| compound | space group | lab value | method | remark | result |
|---|---|---|---|---|---|
| lithium hexafluorozirconate | C2/c | - | DFT (r2SCAN) | - | electronic permittivity by r2SCAN 2.42 |
| Sr4Ta2O9 | P321 | Sr4Ta2O9 (phase not stated): static permittivity = 38 (ceramic, microwave frequency) | hybrid DFT (HSE06) | - | static dielectric constant 28 |
| Zr13Co14Sn7Te6 | R3 | - | hybrid DFT (HSE06) | - | band gap by HSE06 1.05 eV |
| NaErTe2 | R-3m | - | r²SCAN+rVV10 | - | density 6.06 g/cm³; energy above competing phases -109 meV/atom |
| Ge2SiO6 | C2 | - | r²SCAN+rVV10 | - | volume 13 Å³ per atom |
| NaLa2TaO6 | P21/c | - | DFT-PBE | - | formation energy -3.1 eV per atom |
| BaBePH | P3m1 | - | derived from diffusion Monte Carlo on cohesion (with LDA's fixed nodes, against PBE) | - | lowering of the cohesive energy by diffusion Monte Carlo 0.07 eV per atom |
| K2Bi2MnTe5 | Cm | - | DFT (r2SCAN) | - | density 5.55 g/cm³; cohesive energy 2.76 eV/atom |
| molybdenum diselenide | P63/mmc | smallest direct gap = 1.42 eV (bulk), density = 6.9 g/cm³ (hexagonal, 298 K) | HSE06+D3 | - | theoretical least direct gap 2.01 eV; density 7.47 g/cm³ |
| strontium azide | P21/m | - | DFT (r2SCAN) | - | volume 14 Å³ per atom |
| lithium magnesium orthosilicate | I-4 | - | DFT-PBEsol | - | net magnetic moment 0.0 μB per atom |
| chromium(III) oxychloride | Pmmn | - | PBE+U | the magnetic order is undecided | net magnetic moment 1.0 μB per atom |